Computed values

We ran PET-OMat-S (machine-learned potential) on a neutral Pt-on-Zn antisite in Ti3Pt2PdZn2Al (space group Amm2) (27-atom cell, from the pure elements) and found that its defect formation energy is -0.81 eV.
When a neutral C interstitial in CaScSe2 (space group P4/nmm) (32-atom cell, from the pure elements) is calculated with rMS-RPBEl (remark: doubtful: it includes the strain energy of another functional's geometry), the defect formation energy is 2.21 eV.
When a neutral gold vacancy (site 2 of 2) in orthorhombic ordered Zr1.5Ti1.5Au (space group Pmm2) (relative to the pure elements, supercell of 32 atoms) is calculated with MACE-MPA-0 (machine-learned potential), the defect formation energy is 3.24 eV.
We ran MACE-MPA-0 (machine-learned potential) on a neutral iron vacancy (next to 11 Fe and 3 Rh) in rhombohedral intermetallic Fe7Rh (space group R-3m) (32-atom supercell, Fe-rich conditions) and found that its defect formation energy is 1.88 eV.
We ran rVV10 on a neutral O interstitial in InGaSTe (space group P-6m2) (32-atom cell, from the pure elements) and found that its defect formation energy is -0.97 eV.
We ran HSE06 on a neutral Sb vacancy (8-fold site) in Zr3Pt4Sb4 (space group I-42m) (33-atom cell, from the pure elements) (remark: doubtful: it includes the strain energy of another functional's geometry) and found that its defect formation energy is 5.07 eV.
We ran vdW-DF3-opt1 on a neutral strontium self-interstitial in rhombohedral intermetallic Ba3SrPt3 (space group R-3) (relative to the pure elements, supercell of 28 atoms) (remark: doubtful: it includes the strain energy of another functional's geometry) and found that its defect formation energy is -1.30 eV.
We ran r2SCAN+SOC on a neutral gallium vacancy (site 1 of 3) in monoclinic InGa3N2As2 (space group Pm) (relative to the pure elements, supercell of 32 atoms) (remark: doubtful: it includes the strain energy of another functional's geometry) and found that its defect formation energy is 2.06 eV.
We ran AM05 on neutral calcium on the silicon site (site 2 of 3) in tetragonal calcium ruthenium platinum silicide Ca2RuPt3Si4 (space group P-4m2) (relative to the pure elements, supercell of 40 atoms) (remark: doubtful: it includes the strain energy of another functional's geometry) and found that its defect formation energy is 0.92 eV.
We ran r2SCAN on neutral silicon on the molybdenum site (next to 9 Ge and 1 Si) in tetragonal WMo3Ge5Si3 (space group P4mm) (relative to the pure elements, supercell of 48 atoms) and found that its defect formation energy is 4.76 eV.
When a neutral boron vacancy (site 1 of 3) in monoclinic vanadium tungsten chromium boride VW3Cr2B4 (space group C2) (relative to the pure elements, supercell of 30 atoms) is calculated with PBEsol (remark: doubtful: it relaxed to a cell whose proportions differ from the given one's by over 8%), the defect formation energy is 1.74 eV.
We ran TM on a neutral O vacancy in InSb2O4Br (space group P4/mmm) (32-atom cell, from the pure elements) (remark: doubtful: it includes the strain energy of another functional's geometry) and found that its defect formation energy is 4.31 eV.
When the neutral oxygen interstitial in rhombohedral potassium molybdenum sulfide KMo6S8 (space group R-3) (relative to the pure elements, supercell of 30 atoms) is calculated with HSE06 (remark: doubtful: it includes the strain energy of another functional's geometry), the defect formation energy is -0.78 eV.
We ran MACE-MPA-0 (machine-learned potential) on neutral phosphorus on the arsenic site in hexagonal Sr3Ca3As4P2 (space group P-62m) (relative to the pure elements, supercell of 36 atoms) and found that its defect formation energy is 0.01 eV.
When neutral tungsten on the titanium site in rhombohedral intermetallic TiW6 (space group R-3m) (28-atom supercell, Ti-rich conditions) is calculated with r2SCAN (remark: doubtful), the defect formation energy is 0.44 eV.
We ran r2SCAN on neutral copper on the niobium site (3-fold site) in trigonal Nb2CuCS2 (space group P3m1) (relative to the pure elements, supercell of 24 atoms) and found that its defect formation energy is 3.52 eV.
When neutral palladium on the platinum site in orthorhombic intermetallic Fe4PtPd3 (space group Pmma) (relative to the pure elements, supercell of 32 atoms) is calculated with r2SCAN (remark: doubtful: it includes the strain energy of another functional's geometry), the defect formation energy is 0.44 eV.
When a neutral iron vacancy (next to 6 Fe, 3 Nb and 3 Y) in trigonal intermetallic YNb3Fe8 (space group P3m1) (relative to the pure elements, supercell of 36 atoms) is calculated with r2SCAN, the defect formation energy is 2.03 eV.
When a neutral platinum vacancy (site 3 of 4) in tetragonal intermetallic YZr2Pt9 (space group P4/mmm) (relative to the pure elements, supercell of 24 atoms) is calculated with HSE06 (remark: doubtful: it includes the strain energy of another functional's geometry), the defect formation energy is 2.61 eV.
We ran r2SCAN+SOC on a neutral P-on-As antisite in CaNi4AsP2 (space group P4/mmm) (32-atom cell, from the pure elements) (remark: doubtful: it includes the strain energy of another functional's geometry) and found that its defect formation energy is -0.76 eV.
We ran HSE06 on a neutral cobalt vacancy (next to 8 Co, 1 Nb, 1 Ta and 2 Ti) in orthorhombic intermetallic TiTaNbCo9 (space group Amm2) (relative to the pure elements, supercell of 24 atoms) (remark: doubtful: it includes the strain energy of another functional's geometry) and found that its defect formation energy is 2.17 eV.
When a neutral aluminum vacancy in orthorhombic InAlPSb (space group Pmc21) (relative to the pure elements, supercell of 32 atoms) is calculated with PBEsol (remark: doubtful), the defect formation energy is 2.63 eV.
We ran PBEsol on a neutral zinc self-interstitial in triclinic intermetallic SrAu10Zn2 (space group P-1) (relative to the pure elements, supercell of 26 atoms) and found that its defect formation energy is 0.75 eV.
When neutral iridium on the platinum site in hexagonal intermetallic LaIr3Pt2 (space group P6/mmm) (relative to the pure elements, supercell of 36 atoms) is calculated with r2SCAN, the defect formation energy is 0.74 eV.